DFT results

Q: What does RPBE on r2SCAN geometries give for a Pd atom occupying a W lattice site (PdW) in tungsten hemicarbide (W2C) (space group P-31m) (remark: not checked against measurements)?
A: The defect formation energy of dissolved Pd, chemical potentials fixed by bulk Pd and bulk W is 1.10 eV.

Q: What does r2SCAN give for an In atom (bonded to 5 O; 3.87 Å from the defect) at an O vacancy holding two H (charge 0; as two H on metals; the missing O was bonded to 4 In; nearest metals In at 2.2 Å, In at 2.2 Å, In at 2.3 Å, In at 2.4 Å and Ga at 3.7 Å) in amorphous In-Ga-O with In:Ga = 2:1 (remark: not checked against measurements; a learned potential made the glass; with the core hole its sign may differ)?
A: The In 1s binding energy shift in the initial-state approximation, relative to the In mean in the pristine film is -0.43 eV and the ΔE_B(In 1s, initial state) with respect to the same site in the defect-free cell is -0.04 eV.

Q: What does r2SCAN give for brittle cleavage along a (111) sheet of Cu solutes occupying Co lattice sites in cobalt disilicide (CoSi2) (space group Fm-3m) (CaF2-type structure, Cu areal density 2.05 nm⁻² or 1 per 4 in-plane primitive cells, neutral supercell, cut between layers spaced 1.53 Å, Si outermost on both faces)?
A: The rigid decohesion energy at an opening of 0.25 Å is 0.399 J m-2, the rigid decohesion energy at an opening of 0.45 Å is 0.972 J m-2, the rigid decohesion energy at an opening of 0.65 Å is 1.549 J m-2, the rigid decohesion energy at an opening of 0.9 Å is 2.166 J m-2, the rigid decohesion energy at an opening of 1.4 Å is 2.891 J m-2 and the rigid decohesion energy at an opening of 2.2 Å is 3.174 J m-2.

Task: estimate the all-electron r2SCAN ΔSCF on r2SCAN+rVV10 geometries result for a C atom (bonded to 3 H and S; one of 2 alike) of gaseous dimethyl sulfide (Me2S) (in the isolated-molecule limit).
Answer: C 1s CLS relative to C coordinated to 4 H in an isolated CH4 molecule 0.38 eV

Task: estimate the transition-state theory with Eckart tunneling on PBE0-D3(BJ)//ωB97X-D3(BJ) result for the gas-phase protolysis WH2Cl3 + H2 → WH3Cl2 + HCl (remark: the same calculation in ωB97M-V missed its lab check on rates; a structure keeps a stray imaginary mode; strong spin-orbit coupling is left out).
Answer: common logarithm of the high-pressure limiting rate coefficient in cm³ molecule⁻¹ s⁻¹ at 100 °C -25.1, common logarithm of the high-pressure limiting rate coefficient in cm³ molecule⁻¹ s⁻¹ at 200 °C -22.5, common logarithm of the high-pressure limiting rate coefficient in cm³ molecule⁻¹ s⁻¹ at 300 °C -20.7 and common logarithm of the high-pressure limiting rate coefficient in cm³ molecule⁻¹ s⁻¹ at 400 °C -19.5

Task: estimate the ωB97M-V/SMD//B3LYP-D4 result for the hydrolytic cleavage of the Si-O bond in aqueous Si(CH3)2(OH)-OH (a cluster representing a low-k OSG dielectric) (+3 explicit H2O, pure H2O, associative) (remark: this method missed its lab check; the change with temperature is unreliable).
Answer: Gibbs free energy of activation ΔG‡ at 80 °C for the greatest climb from the reactants or any previously reached minimum 147.2 kJ/mol, log10 of the per-bond transition state theory rate in s⁻¹ at 80 °C in pure H2O -8.9, Gibbs free energy of activation ΔG‡ at 160 °C for the greatest climb from the reactants or any previously reached minimum 162.6 kJ/mol and log10 of the per-bond transition state theory rate in s⁻¹ at 160 °C in pure H2O -6.7

Q: What does HSE06 on r2SCAN geometries give for BAs:Te (F-43m, [Te] = 2.3×10²¹ cm⁻³, 6.25% of the As sublattice) (neutral dopants in a periodic supercell, undoped r2SCAN lattice parameters, without SOC) (remark: this method missed its lab check)?
A: The calculated electron-induced band gap change in the pristine host (jellium model, equal carrier density) is -0.066 eV, the optical mass of the pristine host at the same free-electron density with compensating jellium is 0.386 m₀ and the unscreened ω_p of the jellium-compensated pristine host at equal electron concentration is 2.86 eV.

Task: estimate the PBEsol ΔSCF on r2SCAN+rVV10 geometries result for a surface W atom (bonded to H and 10 W, and to C of the adsorbate; level with the adsorbate-free surface's top heavy atom; one of 2 alike) beside intact adsorbed MgCp2 on adsorbate-free W(110) (coverage 0.88 × 10¹⁴ cm⁻²) (remark: its lab check passed, but had no case like this; partly dissociated, with a bond stretched by over 18%).
Answer: W 4f7/2 binding energy (referenced to the Fermi level, calibrated to one measured line) 31.11 eV and W 4f7/2 BE shift from the substrate signal -0.28 eV